Simulation summary

AlRhZrMg in #216 was studied in HSE06, where its optical permittivity ε_opt equals 19.3, its refraction index equals 4.40, its birefringence magnitude equals 0.000, its sub-gap reflectivity R equals 0.396 and its electronic dipole polarizability equals 13.6 Å³ per formula unit.